Formula, Space group, Method, Result
Ba3Cr2SbO9, Ama2, r2SCAN+U, hole mass (along c) 4.8 m_e; hole mass (along b) 6.4 m_e; hole mass (along a) 20 m_e
Zr₄TaZn₃, "P4/mmm, tetragonal", r2SCAN, states at the Fermi level per eV per atom of its element (Zr 4d) 0.77; states at the Fermi level per eV per atom of its element (Ta 5d) 1.15; states at the Fermi level per eV per atom of its element (Zn 3d) 0.011
Rh₂PtSn₂, "Cmc2₁, orthorhombic", r2SCAN, states at the Fermi level per eV per atom of its element (Rh 4d) 0.62; states at the Fermi level per eV per atom of its element (Pt 5d) 0.21; states at the Fermi level per eV per atom of its element (Sn 5s) 0.063; states at the Fermi level per eV per atom of its element (Sn 5p) 0.19
Li₃AlAs₂, "Ibam, orthorhombic", r2SCAN, mean Bader charge (Li) 0.88 e; mean Bader charge (Al) 1.99 e; mean Bader charge (As) -2.31 e
Sc4Pd2Pt3, C2/m, r2SCAN, plasma frequency 3.43 eV; rms Fermi velocity 3.78 ×10⁵ m/s; resistivity times mean free path 17.1 ×10⁻¹⁶ Ω m²; lowest plasma frequency 3.23 eV; highest plasma frequency 3.58 eV; resistivity times mean free path along best axis 15.8 ×10⁻¹⁶ Ω m²
Cs₄PbU₃S₁₂, "Im3̄m, cubic", r2SCAN+rVV10, "electrons per atom (filled shells, U 5f) 2.8; band centre from the valence band top (filled shells, U 5f) -1.50 eV; electrons per atom (filled shells, S 3p) 4.4; band centre from the valence band top (filled shells, S 3p) -1.94 eV"
URuGa, "P6̄2m, hexagonal", r2SCAN, "electrons per atom (filled shells, Ga 4s) 1.0; band centre from the Fermi level (filled shells, Ga 4s) -6.66 eV; electrons per atom (filled shells, Ga 4p) 1.9; band centre from the Fermi level (filled shells, Ga 4p) -2.81 eV"
La2NiIr3, R-3m, r2SCAN, reflectance (450 nm) 51 %; reflectance (550 nm) 54 %; reflectance (633 nm) 63 %; reflectance (650 nm) 64 %
Fr2TlFeF6, Fm-3m, r2SCAN+U, "sizes of spin moments (with spin-orbit coupling, Fe) 4.08 μB"
Y₂Pd₂Pt₄Si, "I4/mmm, tetragonal", r2SCAN, unscreened plasma energy of free electrons 3.93 eV; least unscreened plasma energy over polarisations 3.59 eV; lowest plasmon 11.20 eV; plasmonic quality −ε1/ε2 at 633 nm 0.08; sunlight absorbed by an opaque piece 41 %; daylight through a 10 nm film 22 %
ThNpS₃, "Pnma, orthorhombic", r2SCAN, formation energy -2.23 eV per atom
CaAl₂Si₃O₁₀·2H₂O, "Cc, monoclinic", r2SCAN, nearest neighbours (H–O) 0.97 Å; nearest neighbours (Si–O) 1.61 Å; nearest neighbours (Al–O) 1.74 Å; nearest neighbours (Ca–O) 2.29 Å